Simulation summary

| Crystal | Space group | System | Method | Remark | Result |
|---|---|---|---|---|---|
| monoclinic YCo3O6 (yttrium cobalt oxide) | C2/m | at 600 kelvin | r2SCAN+U | - | κL,a 21 W/(m·K); b-direction phonon thermal conductivity kph 16 W/(m·K); phonon thermal conductivity parallel to c 8.1 W/(m·K) |
| TlSmMo2O8 | P4/nnc | - | DFT (r2SCAN) | - | low-frequency dielectric constant 14.4 |
| trigonal BaPdPtO6 (barium palladium platinum oxide) | P312 | - | DFT (r2SCAN) | - | average phonon frequency of the Ba atoms 86 cm⁻¹; average phonon frequency of the Pd atoms 257 cm⁻¹; average phonon frequency of the Pt atoms 193 cm⁻¹; average phonon frequency of the O atoms 436 cm⁻¹ |
| Pb3Zr2TiO9 | Cm | - | DFT (r2SCAN) | signs depend on the cell's orientation | frequency-doubling coefficient d32 -7.81 pm/V; frequency-doubling coefficient d31 -6.33 pm/V; frequency-doubling coefficient d11 4.44 pm/V; frequency-doubling coefficient d12 -0.95 pm/V; frequency-doubling coefficient d13 0.84 pm/V; frequency-doubling coefficient d33 -0.16 pm/V |
| tetragonal BaSrMn2O5 (barium strontium manganese oxide) | P4/mmm | at 300 kelvin | r2SCAN+U | - | κL 8.6 W/(m·K); monoisotopic lattice thermal conductivity 8.6 W/(m·K); polycrystalline lattice thermal conductivity (100 nm grain size) 5.4 W/(m·K); thermal diffusivity of the lattice 3.3 mm²/s; heat capacity at constant volume (Cv) 2.59 MJ/(m³ K); heat-capacity-weighted mean anharmonic linewidth relative to frequency (%) 1.8 |
| Mg2GaVO6 | R3 | at 300 K | DFT (r2SCAN) | - | κL 4.0 W/(m·K); monoisotopic lattice thermal conductivity 4.0 W/(m·K); polycrystalline lattice thermal conductivity (100 nm grain size) 3.1 W/(m·K); thermal diffusivity of the lattice 1.3 mm²/s; heat capacity at constant volume (Cv) 3.03 MJ/(m³ K); heat-capacity-weighted mean anharmonic linewidth relative to frequency (%) 2.6 |
| monoclinic Ca2Ti2SnO8 (calcium titanium tin oxide) | C2/m | valence-band holes | HSE06+SOC | - | (S²σ/τ)_max at T = 300 K 18 ×10¹⁰ W/(m K² s); (S²σ/τ)_max at T = 600 K 30 ×10¹⁰ W/(m K² s); (S²σ/τ)_max at T = 900 K 33 ×10¹⁰ W/(m K² s) |
| hexagonal Gd6NiTe2 (gadolinium nickel telluride) | P-62m | - | r2SCAN+rVV10 | - | one-dimensional rms displacement of Gd atoms at 0 K 0.037 Å; one-dimensional rms displacement of Ni atoms at 0 K 0.054 Å; one-dimensional rms displacement of Te atoms at 0 K 0.037 Å |
| orthorhombic BaCaZnP2 (barium calcium zinc phosphide) | Cmc21 | at 600 kelvin | r2SCAN+rVV10 | - | median mean free path of heat-carrying phonons 18 nm; median group velocity of heat-carrying phonons 2.4 km/s; median relaxation time τ of the heat carriers 6.6 ps |
| monoclinic InB5O8(OH)2 | C2 | at 300 kelvin | DFT (r2SCAN) | - | κL 15 W/(m·K); monoisotopic lattice thermal conductivity 16 W/(m·K); polycrystalline lattice thermal conductivity (100 nm grain size) 8.5 W/(m·K); thermal diffusivity of the lattice 6.4 mm²/s; heat capacity at constant volume (Cv) 2.43 MJ/(m³ K); heat-capacity-weighted mean anharmonic linewidth relative to frequency (%) 1.0 |
| Ni3Si | Pm-3m | at 300 K | DFT (r2SCAN) | - | median mean free path of heat-carrying phonons 18 nm; median group velocity of heat-carrying phonons 3.2 km/s; median relaxation time τ of the heat carriers 3.9 ps |
| triclinic SeS | P1 | - | r2SCAN+SOC | - | S (undoped, 900 K) 217 uV/K |